Within BEEF-vdW, As₃Ba₄PRu₄ (I4mm) (remark: doubtful: it includes the strain energy of another functional's geometry) is found to have an energy relative to the composition-weighted average of BaRuP and BaRuAs in their P4/nmm forms of 1.521 meV per atom.